HfPdGeSi in Pmn21 was studied in PBEsol (remark: without LO-TO splitting), where its maximum zone-center phonon frequency (no LO-TO splitting) equals 356 1/cm.

Within PBEsol, Al₇AuBa₂ in P-4m2 (remark: doubtful) is found to have a ρ_ph(300 K) in the ab plane of 31.66 micro-ohm cm.

Al₂PtSr in R-3m was studied in r2SCAN+SOC, where its density of states within about 0.2 eV of the Fermi energy equals 0.686 states/eV per atom and its avg. Fermi velocity v_F equals 3.999 10⁵ m/s.

TiNb2Mo3 in Amm2 was studied in PET-MAD-S 1.6 (machine-learned potential), where its formation energy equals -0.08 eV atom⁻¹.

Be₂Li₂PSb in P4mm was studied in PET-OMat-S (machine-learned potential), where its average volume per atom equals 15.4 Å³ per atom.

Within PBEsol, Y₄AsBiSb₂ in Cmmm (-1.2% biaxial strain in the (001) plane) is found to have an average volume per atom of 27.3 Å³ per atom.

Cu₃AgPt in R3m was studied in r2SCAN (remark: without LO-TO splitting), where its maximum zone-center phonon frequency (no LO-TO splitting) equals 246 1/cm.

PtRhTi in P6₃/mmc was studied in r2SCAN, where its cell parameter a equals 4.337 angstrom, its length of lattice vector c equals 5.427 angstrom, its mass density equals 12.99 g/cm3 and its average nearest-neighbor distance ⟨d_NN⟩ equals 2.574 angstrom.